Computed values

## ordered Mg0.25Cd0.25Zn0.5S [Amm2], biaxially strained by +2.4% in the (010) plane
DFT (PBEsol) results
electron effective mass m*: 0.16 m₀

## Ca3In2As4 [Pnnm], -3% biaxial strain in the (010) plane
DFT (PBEsol) results
remark: doubtful: the gap is so narrow that the bands may be inverted
electron effective mass m*: 0.05 m₀

## ordered GaP0.8As0.2 [Cm]
WC results
remark: doubtful
electron effective mass m*: 0.30 m₀

## Li2SnWO6 (lithium tin tungsten oxide) [P4/m], 5 GPa
LAK results
remark: doubtful
electron effective mass m*: 1.72 m₀

## cubic perovskite CsCdF3, biaxially strained by +1% in the (111) plane
DFT (PBEsol) results
electron effective mass m*: 0.40 m₀

## HgAl2Te4 (mercury aluminum telluride) [I-4], 2 GPa
DFT (PBEsol) results
electron effective mass m*: 0.25 m₀

## Al2PSb [R3m], -1% uniaxial strain along [0001]
GLLB-SC results
remark: doubtful
electron effective mass m*: 0.19 m₀

## RbCuO [I4/mmm]
DFT (PBEsol) results
electron effective mass m*: 0.46 m₀

## KLa2TaO6 (potassium lanthanum tantalum oxide) [P4mm]
DFT (PBE) results
electron effective mass m*: 0.46 m₀

## ordered GeS0.5Se0.5 [P2_1/m]
DFT (LDA) results
electron effective mass m*: 0.19 m₀

## WO3 (tungsten oxide) [Pm-3m], +1% biaxial (001) strain at constant perpendicular cell length
DFT (PBE) results
remark: doubtful
electron effective mass m*: 0.25 m₀
expt.: unstrained WO3 (P21/c): electron mass 0.9 m_e (298 K, approximate value)

## SiSbAsO7 [P6_3], 5 GPa
DFT (PBE) results
electron effective mass m*: 0.47 m₀

## Sn3S5Se [P3m1]
DFT (PBE) results
electron effective mass m*: 0.36 m₀

## ordered Mg0.5Zn0.5O [Ima2]
DFT (PBEsol) results
electron effective mass m*: 0.25 m₀

## Y3C2I [P-3m1]
DFT (r2SCAN) results
electron effective mass m*: 0.42 m₀

## Os4GeSi3 [R3], +3% biaxial strain in the (11-20) plane
mBJ results
remark: doubtful
electron effective mass m*: 1.24 m₀